Computed values

Formula  Space group  System  Functional  Remark  Density of states within about 0.4 eV of the Fermi level [states/eV per atom]
ordered Ta$_{0.6}$Nb$_{0.4}$C  Immm  -  LDA  doubtful  0.327
1T-titanium diselenide  -  Bi replacing Ti, 1 out of 9  rVV10  -  0.344